Computed values

1. SnGe4O9 in C2, neutral Sn-on-Ge antisite (site 1 of 3), 28-atom cell: AM05 calculated widest gap near the Fermi level 3.331 eV, calculated gap between filled and empty levels 3.331 eV
2. PbSnS₂ in R3̄m, indium on the tin site, 1/7 substitution: DFT-r2SCAN calculated widest gap near the Fermi level 0.268 eV, calculated gap between filled and empty levels 0.000 eV; vs lab value: undoped PbSnS2 (Pnma): optical gap 1.05 eV
3. HCuOF in P2₁/c, silver on the copper site, 1/8 substitution: DFT-HSE06 calculated widest gap near the Fermi level 2.581 eV, calculated gap between filled and empty levels 2.581 eV, net spin moment of the cell 0.000 μB, largest spin moment on one atom 0.799 μB
4. CsMnBiCl₆ in P312, neutral native chlorine interstitial, 27-atom supercell: DD-r2SCANH (remark: doubtful) calculated widest gap near the Fermi level 3.224 eV